Simulation summary

- RbNaS3 (space group Cmc21): MACE-MPA-0+D3(BJ) (machine-learned potential) K$_0$ 21 GPa
- ScNbC$_2$ (scandium niobium carbide) (space group #166): PET-OMat-S (machine-learned potential) K$_0$ 221 GPa
- Ga$_3$InTe$_2$Se$_2$ (space group #156): PET-OMat-S+D3(BJ) (machine-learned potential) K$_0$ 29 GPa
- ZrWO$_4$ (zirconium tungsten oxide) (space group #7): SevenNet-0 (machine-learned potential) K$_0$ 140 GPa